DFT results

Compound & Symmetry & Case & Functional & min. optical phonon freq. at Γ (imag. as negative) [cm-1] \\
\hline
wurtzite GaN & P63mc & - & Tersoff (force field) & 153.7 \\
tetragonal O3 Pb1 Zr1 & P4mm, tetragonal & +1% isotropic strain within the (001) plane & DFT (PBEsol) & -66.32 \\
tetragonal La1 Lu1 O6 Ti2 & P4/mmm, tetragonal & - & MACE-MPA-0 (machine-learned potential) & -137.2 \\
hexagonal Ag1 In1 & P-6m2, hexagonal & +2.25% uniaxial strain parallel to [11-20] & DFT (PBE) & 64.37 \\